Crystal; System; Theory; Remark; Al 2p core-level binding energy shift from the defect-free crystal [eV]
sapphire (Al₂O₃); gallium–oxygen complex (Ga_Al–Oᵢ), charge 0, atom: Al with 7 O at 1.84 to 2.28 Å, 1.8 Å from the defect; PBEsol ΔSCF on r2SCAN geometries; such values missed their lab check, which had only other elements; 0.13